Computed values

Hf4In2N3 (space group P-3m1) was studied in r2SCAN, where its volume equals 15.3 Å3/atom. CoLiP (space group Pnma) was studied in r2SCAN, where its volume equals 11.8 Å3/atom. SnS2 (space group Fd-3m) was studied in r²SCAN+rVV10, where its volume equals 23.2 Å3/atom. Sr3Fe2MoO9 (space group C2/m) was studied in r²SCAN+U, where its volume equals 12.2 Å3/atom.